First-principles data

crystal & space group & system & functional & remark & ω_max(Γ) [1/cm] \\
\hline
CsTl2NbSe4 & I-42m & - & PET-OMAD-S (machine-learned potential) & without LO-TO splitting & 313 \\
Ga₄B₃N₇ & R3 & - & MACE-MPA-0 (machine-learned potential) & without LO-TO splitting & 898 \\
CaYSe2 & P4/mmm & - & PBEsol & without LO-TO splitting & 236 \\
BeHgGe₂N₄ & C222 & - & PET-MAD-S 1.6 (machine-learned potential) & without LO-TO splitting & 984 \\
LaZn2GeP & Cmcm & - & MACE-MPA-0 (machine-learned potential) & without LO-TO splitting & 315 \\
TiNiCu4Al2 & Pmmm & - & SevenNet-0 (machine-learned potential) & doubtful: it relaxed to a cell whose proportions differ from the given one's by over 8%; without LO-TO splitting & 387 \\
NiAs-type titanium monoselenide & - & - & r2SCAN & without LO-TO splitting & 265 \\
Co₂Fe₃Ni₂ & R3m & - & SevenNet-l3i5 (machine-learned potential) & without LO-TO splitting & 383 \\
HgCd2SSe2 & Imm2 & - & PBEsol & without LO-TO splitting & 251 \\
La₂Cu₃Al₄Ge & P4̄m2 & - & PET-OMat-S (machine-learned potential) & without LO-TO splitting & 297 \\
ordered SnTe₀.₂₅S₁.₇₅ & P3m1 & - & LDA & without LO-TO splitting & 321 \\
palladium monotelluride & Fm3̄m & +1.5% biaxial strain in the (001) plane & PET-OMat-S (machine-learned potential) & without LO-TO splitting & 136 \\
C₂₈H₂₀F₄N₆ & P2₁/m & - & rVV10 & without LO-TO splitting & 3381 \\
Ru₅Au & P4/mmm & - & PBEsol & without LO-TO splitting & 236 \\
CsNaCd₂P₂ & P4mm & - & PBEsol & without LO-TO splitting & 261 \\
SbTaO₄ & Cmc2₁ & - & PET-OMAD-S (machine-learned potential) & without LO-TO splitting & 878 \\
ZnInSbSe & R3m & - & PBEsol & without LO-TO splitting & 195 \\
MgSc₂Fe & P4/mmm & +2% biaxial strain in the (001) plane & HSE12 & without LO-TO splitting & 296 \\
PbCd5S4Se2 & P3m1 & - & PET-OMat-S (machine-learned potential) & without LO-TO splitting & 267 \\
MgRh₆Pd & C2/m & - & PET-OMat-S (machine-learned potential) & without LO-TO splitting & 312 \\
Ti₂TaCu & I4/mmm & - & PET-OMat-S (machine-learned potential) & without LO-TO splitting & 289 \\
LuAu₂ & P6/mmm & +3.6% uniaxial strain along [0001], other dimensions held & PET-OMat-S (machine-learned potential) & without LO-TO splitting & 148 \\
ordered Mg₀.₇₅Hg₀.₂₅S & P4̄3m & - & optB88-vdW & without LO-TO splitting & 344 \\
Sn4HgSeTe4 & I4mm & - & PET-OMAD-S (machine-learned potential) & without LO-TO splitting & 126 \\